Calculated properties

crystal & system & method & remark & smallest bonded Rh–Rh distance [Å] & longest Rh–Rh bond [Å] & surface–adsorbate Rh–Al bond length [Å] \\
\hline
clean Rh(111) surface & surface Rh atom (bonded to 9 Rh, and to Al of the adsorbate; level with the adsorbate-free surface's top heavy atom) beside reacted AlHMe2 (split into C2H6Al (on Rh) and H (on Rh)), coverage 1.01 per nm² & r2SCAN+rVV10 & other products may be lower & 2.63 & 2.78 & 2.44 \\